NaIrIn3 [Cmmm]
functional: r2SCAN meta-GGA
Ir 5d contribution to N(EF) in states per eV per Ir atom: 0.50
In 5s contribution to N(EF) in states per eV per In atom: 0.047
In 5p contribution to N(EF) in states per eV per In atom: 0.36

Zn₆IrNiSr₂ [R3̄m, No. 166]
functional: r2SCAN meta-GGA
Sr 4d contribution to N(EF) in states per eV per Sr atom: 0.66
Ni 3d contribution to N(EF) in states per eV per Ni atom: 0.41
Ir 5d contribution to N(EF) in states per eV per Ir atom: 0.38
Zn 3d contribution to N(EF) in states per eV per Zn atom: 0.009

Ga₄Ag₆Ca [P6̄m2, No. 187]
functional: r2SCAN meta-GGA
Ca 3d contribution to N(EF) in states per eV per Ca atom: 0.52
Ag 4d contribution to N(EF) in states per eV per Ag atom: 0.071
Ga 4s contribution to N(EF) in states per eV per Ga atom: 0.066
Ga 4p contribution to N(EF) in states per eV per Ga atom: 0.52

UMn₂Rb₂S₆ [C2/m, No. 12]
functional: r2SCAN+rVV10
Mn 3d contribution to N(EF) in states per eV per Mn atom: 0.24
U 6d contribution to N(EF) in states per eV per U atom: 0.020
U 5f contribution to N(EF) in states per eV per U atom: 0.15
S 3p contribution to N(EF) in states per eV per S atom: 0.16

Sr2NiPd3Ge4 [P-4m2]
functional: r2SCAN meta-GGA
Sr 4d contribution to N(EF) in states per eV per Sr atom: 0.41
Ni 3d contribution to N(EF) in states per eV per Ni atom: 0.73
Pd 4d contribution to N(EF) in states per eV per Pd atom: 0.27
Ge 4s contribution to N(EF) in states per eV per Ge atom: 0.049
Ge 4p contribution to N(EF) in states per eV per Ge atom: 0.51

PtTiSi [Pnma, No. 62]
functional: r2SCAN meta-GGA
Ti 3d contribution to N(EF) in states per eV per Ti atom: 0.31
Pt 5d contribution to N(EF) in states per eV per Pt atom: 0.066
Si 3p contribution to N(EF) in states per eV per Si atom: 0.038

Y2Ni5Si3 [Ibam]
functional: r2SCAN meta-GGA
Y 4d contribution to N(EF) in states per eV per Y atom: 0.56
Ni 3d contribution to N(EF) in states per eV per Ni atom: 0.55
Si 3p contribution to N(EF) in states per eV per Si atom: 0.37

Al₂Fe₇ [P3̄m1, No. 164]
functional: r2SCAN meta-GGA
Fe 3d contribution to N(EF) in states per eV per Fe atom: 0.56
Al 3p contribution to N(EF) in states per eV per Al atom: 0.22

Zn₄Au₂Sc₃ [C2/m, No. 12]
functional: r2SCAN meta-GGA
Sc 3d contribution to N(EF) in states per eV per Sc atom: 0.84
Au 5d contribution to N(EF) in states per eV per Au atom: 0.059
Zn 3d contribution to N(EF) in states per eV per Zn atom: 0.009

CmPd₃ [Pm3̄m, No. 221]
functional: r2SCAN meta-GGA
Fermi-level density of states projected onto Cm 6d orbitals (eV⁻¹ per Cm atom): 0.31
Fermi-level density of states projected onto Cm 5f orbitals (eV⁻¹ per Cm atom): 0.038
Pd 4d contribution to N(EF) in states per eV per Pd atom: 0.080

Ag4ZnAl7 [P-3m1]
functional: r2SCAN meta-GGA
Ag 4d contribution to N(EF) in states per eV per Ag atom: 0.049
Zn 3d contribution to N(EF) in states per eV per Zn atom: 0.008
Al 3p contribution to N(EF) in states per eV per Al atom: 0.20

RhY₃Si₃ [C2/m, No. 12]
functional: r2SCAN meta-GGA
Y 4d contribution to N(EF) in states per eV per Y atom: 0.69
Rh 4d contribution to N(EF) in states per eV per Rh atom: 0.55
Si 3p contribution to N(EF) in states per eV per Si atom: 0.25

Nb6MoPt [Pm-3]
functional: r2SCAN meta-GGA
Nb 4d contribution to N(EF) in states per eV per Nb atom: 0.96
Mo 4d contribution to N(EF) in states per eV per Mo atom: 0.84
Pt 5d contribution to N(EF) in states per eV per Pt atom: 0.42

PdLaGe₂ [Immm, No. 71]
functional: r2SCAN meta-GGA
La 5d contribution to N(EF) in states per eV per La atom: 0.45
La 4f contribution to N(EF) in states per eV per La atom: 0.076
Pd 4d contribution to N(EF) in states per eV per Pd atom: 0.20
Ge 4s contribution to N(EF) in states per eV per Ge atom: 0.039
Ge 4p contribution to N(EF) in states per eV per Ge atom: 0.28

Al₄Ru₅Hf [P4/mmm, No. 123]
functional: r2SCAN meta-GGA
Hf 5d contribution to N(EF) in states per eV per Hf atom: 0.26
Ru 4d contribution to N(EF) in states per eV per Ru atom: 1.10
Al 3p contribution to N(EF) in states per eV per Al atom: 0.19

In₄Mg₅ [P6₃/mcm, No. 193]
functional: r2SCAN meta-GGA
In 5s contribution to N(EF) in states per eV per In atom: 0.097
In 5p contribution to N(EF) in states per eV per In atom: 0.51

BiPr₂ [I4/mmm, No. 139]
functional: r2SCAN+rVV10
Pr 5d contribution to N(EF) in states per eV per Pr atom: 1.08
Bi 6s contribution to N(EF) in states per eV per Bi atom: 0.007
Bi 6p contribution to N(EF) in states per eV per Bi atom: 0.078

Sc₅SbTe₄ [Immm, No. 71]
functional: r2SCAN+rVV10
Sc 3d contribution to N(EF) in states per eV per Sc atom: 1.14
Sb 5s contribution to N(EF) in states per eV per Sb atom: 0.005
Sb 5p contribution to N(EF) in states per eV per Sb atom: 0.081
Te 5s contribution to N(EF) in states per eV per Te atom: 0.006
Te 5p contribution to N(EF) in states per eV per Te atom: 0.066

BiSc₄AsTe₂ [P2/m, No. 10]
functional: r2SCAN meta-GGA
Sc 3d contribution to N(EF) in states per eV per Sc atom: 0.93
Bi 6s contribution to N(EF) in states per eV per Bi atom: 0.005
Bi 6p contribution to N(EF) in states per eV per Bi atom: 0.081
As 4s contribution to N(EF) in states per eV per As atom: 0.006
As 4p contribution to N(EF) in states per eV per As atom: 0.047
Te 5s contribution to N(EF) in states per eV per Te atom: 0.004

Pt₁₄RuNi [Amm2, No. 38]
functional: r2SCAN meta-GGA
Ni 3d contribution to N(EF) in states per eV per Ni atom: 0.77
Ru 4d contribution to N(EF) in states per eV per Ru atom: 1.23
Pt 5d contribution to N(EF) in states per eV per Pt atom: 1.30

MgNi9Sb2 [P4/mmm]
functional: r2SCAN meta-GGA
Ni 3d contribution to N(EF) in states per eV per Ni atom: 0.56
Sb 5s contribution to N(EF) in states per eV per Sb atom: 0.006
Sb 5p contribution to N(EF) in states per eV per Sb atom: 0.17

Zn₄Mg₉Sc₁₁ [Cmmm, No. 65]
functional: r2SCAN meta-GGA
Sc 3d contribution to N(EF) in states per eV per Sc atom: 1.32
Zn 3d contribution to N(EF) in states per eV per Zn atom: 0.017

IrCo₂Fe [Fm3̄m, No. 225]
functional: r2SCAN meta-GGA
Fe 3d contribution to N(EF) in states per eV per Fe atom: 0.89
Co 3d contribution to N(EF) in states per eV per Co atom: 0.59
Ir 5d contribution to N(EF) in states per eV per Ir atom: 0.85

FeZrP [Pnma, No. 62]
functional: r2SCAN meta-GGA
Zr 4d contribution to N(EF) in states per eV per Zr atom: 0.45
Fe 3d contribution to N(EF) in states per eV per Fe atom: 0.62
P 3p contribution to N(EF) in states per eV per P atom: 0.076

Ag3SiF8 [C222]
functional: r2SCAN meta-GGA
Ag 4d contribution to N(EF) in states per eV per Ag atom: 1.08
Si 3p contribution to N(EF) in states per eV per Si atom: 0.002
F 2p contribution to N(EF) in states per eV per F atom: 0.17

ReCaN₂ [P4/mmm, No. 123]
functional: r2SCAN meta-GGA
Ca 3d contribution to N(EF) in states per eV per Ca atom: 0.077
Re 5d contribution to N(EF) in states per eV per Re atom: 0.61
N 2p contribution to N(EF) in states per eV per N atom: 0.13

Co₂Nb₂Y [I4/mmm, No. 139]
functional: r2SCAN meta-GGA
Y 4d contribution to N(EF) in states per eV per Y atom: 0.69
Nb 4d contribution to N(EF) in states per eV per Nb atom: 0.58
Co 3d contribution to N(EF) in states per eV per Co atom: 0.41

Ru₃MgLa₂Sr₂O₁₂ [P2₁/c, No. 14]
functional: r2SCAN meta-GGA
Sr 4d contribution to N(EF) in states per eV per Sr atom: 0.014
La 5d contribution to N(EF) in states per eV per La atom: 0.016
La 4f contribution to N(EF) in states per eV per La atom: 0.007
Ru 4d contribution to N(EF) in states per eV per Ru atom: 0.60
O 2p contribution to N(EF) in states per eV per O atom: 0.067

MnRhPtIn [I-4m2]
functional: r2SCAN meta-GGA
Mn 3d contribution to N(EF) in states per eV per Mn atom: 0.084
Rh 4d contribution to N(EF) in states per eV per Rh atom: 0.22
Pt 5d contribution to N(EF) in states per eV per Pt atom: 0.099
In 5s contribution to N(EF) in states per eV per In atom: 0.011
In 5p contribution to N(EF) in states per eV per In atom: 0.17

FeHf₃C [Cmcm, No. 63]
functional: r2SCAN meta-GGA
Hf 5d contribution to N(EF) in states per eV per Hf atom: 0.63
Fe 3d contribution to N(EF) in states per eV per Fe atom: 0.76
C 2p contribution to N(EF) in states per eV per C atom: 0.11

In₃Hf₂Sc₃ [Immm, No. 71]
functional: r2SCAN meta-GGA
Sc 3d contribution to N(EF) in states per eV per Sc atom: 0.84
Hf 5d contribution to N(EF) in states per eV per Hf atom: 0.72
In 5s contribution to N(EF) in states per eV per In atom: 0.018
In 5p contribution to N(EF) in states per eV per In atom: 0.20

GaMg₂Ba [Cmcm, No. 63]
functional: r2SCAN meta-GGA
Ba 5d contribution to N(EF) in states per eV per Ba atom: 0.97
Ga 4s contribution to N(EF) in states per eV per Ga atom: 0.022
Ga 4p contribution to N(EF) in states per eV per Ga atom: 0.80